[r2SCAN with HSE06 band edges] CaBi6V4O20 (P-1), F on O's site, site 2i at 0.25 0.19 0.76, in the growth that favours it most: defect formation energy E^f for a mid-gap Fermi level = 0.22 eV